* SnCs₃F₅ in Pc: r²SCAN+rVV10 net magnetic moment μ 0.00 μB/atom
* CsZn2AuSe3 in P2221: HSE06 theoretical band gap Eg 3.05 eV
* LuOF in F-43m: r²SCAN+rVV10 net magnetic moment μ 0.00 μB/atom
* TmLuO3 in R32: HSE06 (remark: 4f levels left out) theoretical band gap Eg 5.94 eV